DFT results

According to DFT (r2SCAN), Hf2Ni4ZnGa in P-3m1 has a ΔEf of -0.5 eV/atom.
According to r2SCAN+U, Cr3Nb6O11 in P-3m1 has a ΔEf of -2.3 eV/atom.
According to r2SCAN+rVV10, Cs2OsS4 (cesium osmium sulfide) in P2_1/m has a ΔEf of -0.8 eV/atom.
According to DFT (r2SCAN), Ni12Ge3Sb in P4/mmm has a ΔEf of -0.2 eV/atom.
At the r2SCAN+U level, WP2O7 in P21 shows a ΔEf of -2.3 eV/atom.
At the DFT (r2SCAN) level, the Ba-Sr-Ir compound Ba14SrIr in Imm2 shows a ΔEf of 0.0 eV/atom.
According to r2SCAN+rVV10, C22H30NiS4 in P-1 has a ΔEf of -0.1 eV/atom.
According to r2SCAN+U, HgIn2NpBr6 in R3 has a ΔEf of -1.1 eV/atom.
According to r2SCAN+rVV10, Pb3SnBr8 (lead tin bromide) in R-3m has a ΔEf of -1.0 eV/atom.
At the DFT (r2SCAN) level, CaRh3Si7 (calcium rhodium silicide) in R-3c shows a ΔEf of -0.6 eV/atom.
According to r2SCAN+U, U2Cs2O5F2 in C2/m has a ΔEf of -3.2 eV/atom.
According to DFT (r2SCAN), SrAg2BiF8 in P-1 has a ΔEf of -2.4 eV/atom.